Calculated properties

P63/mmc PtSn(10-11) on R-3m Bi(0001) by r2SCAN+rVV10 => work of separation 1.39 J/m², shortest distance across 2.73 Å, contact potential 0.765 eV
Ti3AlN(111) deposited on In(101) by r2SCAN+rVV10 => work of separation 2.47 J/m², shortest distance across 2.65 Å, contact potential 0.651 eV
Pm-3m TmMg(100) on P-6m2 WC(10-11) by r2SCAN+rVV10 => work of separation 4.06 J/m², shortest distance across 2.41 Å, contact potential -1.06 eV
Xe(110) deposited on ScVO4(100) by r2SCAN+rVV10 => work of separation 0.195 J/m², shortest distance across 3.42 Å, interface dipole -0.537 eV
I-42m Cu2CdSiTe4(110) on P63/mmc MoSe2(0001) by r2SCAN+rVV10 => work of separation 0.233 J/m², shortest distance across 2.44 Å, interface dipole 0.392 eV
SnSe2(0001) deposited on SnO2(110), fit 2 by r2SCAN+rVV10 => work of separation 0.353 J/m², shortest distance across 2.94 Å, interface dipole -0.288 eV
FeAs2(010) deposited on rhombohedral Ga2O3(0001) by r2SCAN+rVV10 => work of separation 0.587 J/m², shortest distance across 2.52 Å, interface dipole -0.644 eV
Sb2Te3(0001) deposited on Mg2Si(111) by r2SCAN+rVV10 => work of separation 0.658 J/m², shortest distance across 2.87 Å, interface dipole 1.27 eV